Calculated properties

According to MS-B86bl, HfSi (hafnium monosilicide) (Cmcm) has a calculated electronic band gap of 0.00 eV.
According to HISS+SOC, Mg2CuGaSe4 (I-42m) has a calculated electronic band gap of 2.62 eV.